{"formula": "tetragonal Ba₂CaSb₂Sr", "sg": "#115", "xc": "r2SCAN+SOC", "remark": "doubtful: the average over energy may be far from the value at the Fermi level itself, and can even change the other way", "DOS within ~0.2 eV of E_F [states/eV per atom]": 1.563}
{"formula": "WC-type NTa", "case": "+0.75% biaxial strain in the (10-10) plane", "xc": "hybrid DFT (HSE06)", "DOS within ~0.2 eV of E_F [states/eV per atom]": 0.017, "strain energy [meV atom⁻¹]": 3.211, "mean biaxial stress (tension positive) [GPa]": 6.258}
{"formula": "Heusler AlCu₂Ti", "xc": "vdW-DF3-opt2", "DOS within ~0.2 eV of E_F [states/eV per atom]": 0.434, "average Fermi velocity [10⁵ m/s]": 4.840}
{"formula": "NbCr2C2", "sg": "R-3m", "case": "+0.75% uniaxial strain along [1-100]", "xc": "HISS", "remark": "doubtful: the cell isn't fully relaxed", "DOS within ~0.2 eV of E_F [states/eV per atom]": 0.559, "strain energy [meV atom⁻¹]": 1.071, "uniaxial stress (tension positive) [GPa]": 2.637}
{"formula": "tetragonal NV₂Zr", "sg": "#129", "xc": "DFT (LDA)", "DOS within ~0.2 eV of E_F [states/eV per atom]": 0.881}
{"formula": "rhombohedral LaSbTeY", "sg": "#160", "xc": "LDA (VWN)", "DOS within ~0.2 eV of E_F [states/eV per atom]": 0.459, "average Fermi velocity [10⁵ m/s]": 5.750}
{"formula": "tetragonal CoCu₅", "sg": "#123", "xc": "DFT (LDA)", "DOS within ~0.2 eV of E_F [states/eV per atom]": 0.651, "spin polarization near the Fermi level [%]": -51.59, "largest on-site spin moment [μ_B]": 1.541}
{"formula": "hexagonal GeIrTi", "sg": "#187", "case": "+1.5% uniaxial strain along [0001], other dimensions held", "xc": "v2-sregTM", "DOS within ~0.2 eV of E_F [states/eV per atom]": 0.732, "average Fermi velocity [10⁵ m/s]": 3.840}